DFT results

PBE+D3(BJ) run on SnSiCS, 2D form, double layer, interlayer rotation 180°, Sn–Sn eclipsed across the interface (remark: doubtful) finished: electron affinity = 3.66 eV
HSE06 hybrid DFT run on ZrS2, 2D form, 2L, parallel orientation, S eclipsing S finished: electron affinity = 5.26 eV
DFT (PBEsol) run on PbBr2, 2D form, bilayer, 180° twist, Br on top of Pb finished: electron affinity = 4.33 eV
vdW-DF-cx run on MnBi2Te4, sheet, two layers, turned 180°, Te over Te finished: electron affinity = 3.89 eV
PBEsol+D3(BJ) run on InS, 2D form finished: electron affinity = 4.51 eV
HSE03 run on AsSbSe2Te, 2D form, double layer, interlayer rotation 180°, Se–Se eclipsed across the interface (remark: doubtful) finished: electron affinity = 4.75 eV
r2SCAN+D3(BJ) run on InGaSeTe, sheet, two layers, turned 180°, Se over Te (remark: doubtful) finished: electron affinity = 4.42 eV
optB86b-vdW run on WSeTe, 2D form, bilayer, 0° twist, Te atop Se (remark: doubtful) finished: electron affinity = 4.62 eV
r2SCAN+D3(BJ) run on GaSe, sheet, two layers, parallel, Se over Ga finished: electron affinity = 3.66 eV
HSE06 hybrid DFT run on Bi2Te2Se, 2D form, bilayer, 0° twist, Te atop Se finished: electron affinity = 4.48 eV
SCAN run on BSb, sheet, two layers, parallel, Sb over B (remark: doubtful) finished: electron affinity = 4.42 eV
MS2 run on CdCl2, sheet, two layers, turned 180°, Cl over Cd finished: electron affinity = 3.99 eV